## BaPt(BO3)2 (R-3)
r²SCAN results
highest polar longitudinal optical phonon frequency: 1335 cm⁻¹

## TlDyS2 (R-3m)
r2SCAN and r2SCAN+rVV10 results
highest polar longitudinal optical phonon frequency: 291 cm⁻¹

## Mg3Te2Se (Cc)
r2SCAN and r2SCAN+rVV10 results
highest polar longitudinal optical phonon frequency: 311 cm⁻¹

## Cs2CoSe2 (Ibam)
r2SCAN+rVV10 and HSE06 results
highest polar longitudinal optical phonon frequency: 246 cm⁻¹

## HfZrS4 (C2/m)
r2SCAN and r2SCAN+rVV10 results
highest polar longitudinal optical phonon frequency: 342 cm⁻¹

## α-cristobalite silicon dioxide
r²SCAN results
highest polar longitudinal optical phonon frequency: 1246 cm⁻¹

## PdGeS (Pca21)
r²SCAN results
highest polar longitudinal optical phonon frequency: 354 cm⁻¹

## BeSnAsP (I212121)
r²SCAN results
highest polar longitudinal optical phonon frequency: 560 cm⁻¹

## MnH2C6O4S (C2/c)
r2SCAN+rVV10 and HSE06 results
highest polar longitudinal optical phonon frequency: 3240 cm⁻¹

## YInS2 (R3m)
r2SCAN and r2SCAN+rVV10 results
highest polar longitudinal optical phonon frequency: 312 cm⁻¹

## Sn(AsO4)F (Pnma)
r²SCAN results
highest polar longitudinal optical phonon frequency: 984 cm⁻¹

## AlSiSe3 (P-31m)
r2SCAN and r2SCAN+rVV10 results
highest polar longitudinal optical phonon frequency: 448 cm⁻¹

## LaAg2BiO2S2 (P4mm)
r²SCAN results
highest polar longitudinal optical phonon frequency: 516 cm⁻¹

## Sr2Bi2O2Se3 (C2/m)
r²SCAN results
highest polar longitudinal optical phonon frequency: 572 cm⁻¹

## Cu2CdO4 (I41/amd)
r²SCAN results
highest polar longitudinal optical phonon frequency: 698 cm⁻¹

## cubic CdO2 (Pa-3)
r²SCAN results
highest polar longitudinal optical phonon frequency: 402 cm⁻¹